{"compound": "scandium trialuminide (Al3Sc)", "space_group": "Pm-3m", "system": "In randomly substituted for Al, 5.8 defects per 100 lattice sites, i.e. 8% of the Al sublattice, static lattice, directionally averaged", "method": "LDA + Kubo-Greenwood on PBEsol geometries", "remark": "the extrapolation to zero broadening is over 20% unsure", "ρ0 [μΩ cm]": 4.3, "concentration-normalised residual resistivity of the defects [μΩ cm per % of sites]": 0.75}
{"compound": "CuAl2", "space_group": "I4/mcm", "system": "randomly placed Ge atoms on Al sites, 6.2 per 100 lattice sites, or 9% of the Al sites, atoms at rest, averaged over directions", "method": "r2SCAN + Kubo-Greenwood on PBEsol geometries", "ρ0 [μΩ cm]": 8.9, "concentration-normalised residual resistivity of the defects [μΩ cm per % of sites]": 1.4}
{"compound": "Ti3Al", "space_group": "P63/mmc", "system": "randomly placed Al vacancies, 6.2 per 100 lattice sites, or 25% of the Al sites, atoms at rest, averaged over directions", "method": "PBEsol + Kubo-Greenwood", "remark": "unreliable and perhaps mostly an artifact, as the method gives even the perfect crystal a sizable resistivity; the host has few or slow carriers, so it may be off severalfold; the lattice partly rebuilt itself on relaxing; a cell changed shape, which a film might not allow; not fully relaxed", "ρ0 [μΩ cm]": 153, "concentration-normalised residual resistivity of the defects [μΩ cm per % of sites]": 24}
{"compound": "a-Ni36Al24O40", "system": "melt-quench structure, FM start, frozen ions, spin-up and spin-down conductivities added", "method": "LDA + Kubo-Greenwood on PBEsol geometries", "remark": "the same calculation in PBEsol missed its lab check on glasses; the cells have too few levels near the Fermi level for a sure extrapolation; spin mixing could raise it; the true value may be far higher, owing to localization; its elements have begun to separate, so it may depend on the cell's size; one sample has a void; a learned potential made the glass", "zero-temperature resistivity [μΩ cm]": 651}
{"compound": "ruthenium aluminide (RuAl)", "space_group": "Pm-3m", "system": "random distribution of aluminum vacancies, 2.8 per 100 lattice sites, i.e. 6% of the Al sublattice, ferromagnetic initialization, static lattice, directionally averaged, two-current model", "method": "PBEsol + Kubo-Greenwood", "remark": "spin mixing could raise it; relaxed without spin", "ρ0 [μΩ cm]": 16.9, "concentration-normalised residual resistivity of the defects [μΩ cm per % of sites]": 6.0}
{"compound": "nickel monoaluminide (NiAl)", "space_group": "Pm-3m", "system": "Ru randomly substituted for Ni, 2.8 defects per 100 lattice sites, i.e. 6% of the Ni sublattice, static lattice, directionally averaged", "method": "r2SCAN + Kubo-Greenwood on PBEsol geometries", "ρ0 [μΩ cm]": 15.6, "concentration-normalised residual resistivity of the defects [μΩ cm per % of sites]": 5.5}
{"compound": "iridium (Ir)", "space_group": "Fm-3m", "system": "As randomly substituted for Ir, c = 12.0/100 per lattice site, no phonons, direction-averaged", "method": "r2SCAN + Kubo-Greenwood on PBEsol geometries", "remark": "spin-orbit coupling, which is left out, would probably raise it", "ρ0 [μΩ cm]": 54.3, "concentration-normalised residual resistivity of the defects [μΩ cm per % of sites]": 4.5}
{"compound": "a-Ru48Mo12N40", "system": "melt-quench model, fixed atomic positions", "method": "PBEsol + Kubo-Greenwood", "remark": "the same calculation in r2SCAN missed its lab check on glasses; some light atoms bonded to each other; not fully relaxed; a learned potential made the glass", "zero-temperature resistivity [μΩ cm]": 182}
{"compound": "amorphous Ru54Al36C10", "system": "melt-quenched, atoms at rest", "method": "PBEsol + Kubo-Greenwood", "remark": "the same calculation in r2SCAN missed its lab check on glasses; a learned potential made the glass", "zero-temperature resistivity [μΩ cm]": 201}
{"compound": "aluminum (Al)", "space_group": "Fm-3m", "system": "Nb randomly substituted for Al, c = 12.0/100 per lattice site, no phonons, direction-averaged", "method": "LDA + Kubo-Greenwood on PBEsol geometries", "ρ0 [μΩ cm]": 79.7, "concentration-normalised residual resistivity of the defects [μΩ cm per % of sites]": 6.6}
{"compound": "Rh", "space_group": "Fm-3m", "system": "randomly placed V atoms on Rh sites, 12.0 per 100 lattice sites, atoms at rest, averaged over directions", "method": "LDA + Kubo-Greenwood on PBEsol geometries", "ρ0 [μΩ cm]": 28.8, "concentration-normalised residual resistivity of the defects [μΩ cm per % of sites]": 2.4}
{"compound": "tantalum (Ta)", "space_group": "Im-3m", "system": "Ti randomly substituted for Ta, c = 6.0/100 per lattice site, no phonons, direction-averaged", "method": "r2SCAN + Kubo-Greenwood on PBEsol geometries", "remark": "spin-orbit coupling, which is left out, would probably raise it", "ρ0 [μΩ cm]": 4.2, "concentration-normalised residual resistivity of the defects [μΩ cm per % of sites]": 0.70}
{"compound": "trimolybdenum silicide (Mo3Si)", "space_group": "Pm-3n", "system": "randomly distributed O interstitials, c = 3.1/100 per lattice site, no phonons, direction-averaged", "method": "r2SCAN + Kubo-Greenwood on PBEsol geometries", "remark": "not checked against measurements; the interstitials may not be on their most stable site; another site could change it twofold or more", "ρ0 [μΩ cm]": 42.1, "concentration-normalised residual resistivity of the defects [μΩ cm per % of sites]": 13}
{"compound": "Al3Y", "space_group": "P63/mmc", "system": "Al randomly substituted for Y, 6.2 defects per 100 lattice sites, i.e. 25% of the Y sublattice, static lattice, directionally averaged", "method": "r2SCAN + Kubo-Greenwood on PBEsol geometries", "remark": "over 15% unsure, as the sampled cells differ", "ρ0 [μΩ cm]": 54.7, "concentration-normalised residual resistivity of the defects [μΩ cm per % of sites]": 8.8}